Calculated properties

With PBEsol, we obtain for a (010)-oriented surface of CoPW in Pnma, No. 62 (thickness t = 3.7 Å) an electron work function of 4.64 eV.
Calculations on the (110) surface of Ru2Cu3Al5 in C2/m (7.9 Å film) with PBEsol yield an electron work function of 4.55 eV.
Calculations on the (100) surface of TiTaSi2 in Immm (5.4 Å film) with PBE yield an electron work function of 4.15 eV.
Experimentally, Co (fcc, Fm-3m) has a work function of 5 eV. Calculations on a (001)-oriented surface of fcc Co (thickness t = 8.7 Å) with PBEsol yield an electron work function of 4.80 eV.
With WC, we obtain for a (001)-oriented surface of CoFe₂MnNi₂ in P2/m, No. 10 (thickness t = 12.2 Å) an electron work function of 4.72 eV.
Calculations on the (10-10) surface of Ti2CN in R-3m (4.3 Å film) with PBEsol yield an electron work function of 4.02 eV.
With PBE, we obtain for a (010)-oriented surface of ordered Ta₀.₅Nb₀.₅C in R-3m, No. 166 (thickness t = 6.3 Å) an electron work function of 4.16 eV.
With PBE, we obtain for a (001)-oriented surface of GeRuTi in P4/nmm, No. 129 (thickness t = 18.2 Å) an electron work function of 3.85 eV.
With PBEsol, we obtain for a (110)-oriented surface of AlFe in Pm-3m, No. 221 (thickness t = 8.0 Å) an electron work function of 4.64 eV.
With r2SCAN, we obtain for a (111)-oriented surface of LiPd₃ in Pm-3m, No. 221 (thickness t = 6.7 Å) an electron work function of 4.58 eV.
With PBEsol, we obtain for a (11-20)-oriented surface of RhRu in P-6m2, No. 187 (thickness t = 4.0 Å) an electron work function of 4.65 eV.
Measurements on the (001) surface of Cu (Fm-3m) find a work function of 4.59 eV (fcc, single crystal, (001) face). Calculations on a (001)-oriented surface of fcc Cu (thickness t = 10.7 Å) with PBEsol yield an electron work function of 4.67 eV.